Formula, Case, Method, Remark, Result
"Si(100)-(2×1), with one Cl on each dimer atom", "etch step (*Si)2(*SiCl)CCl + HCl(g) → (*Si)(*SiCl)CHCl + *SiCl (HCl breaking the C-Si back bond; C in place of the reacting Si atom), 1.18 nm² cell", HSE06-D3(BJ)//r²SCAN+rVV10, r2SCAN+rVV10 missed its lab check on barriers; a higher saddle may lie on the way, "activation barrier relative to the adsorbed reactants 1.99 eV; ETS (relative to separated reactants) 1.81 eV; Ea,rev 2.09 eV; overall forward barrier (maximum energy rise between any two states in reaction order) 1.99 eV"
"model SiOCH surface (methylated a-SiO2, 2.8 Si-CH3 and 1.4 OH per nm²) bearing O-MoO2Br* formed from O-H* and MoO2Br2 with release of HBr", "reaction MoO2Br* + H2 → MoHOBr(OH)*, slab cell with a surface area of 1.45 nm²", optB88-vdW//r²SCAN+rVV10, not checked against measurements; one patch of a glass that a learned potential made; the slab may have a lower form, activation energy from the adsorbed state 1.73 eV; apparent activation energy relative to the separated reactants 1.64 eV; energy of the adsorbed products relative to the separated reactants 0.63 eV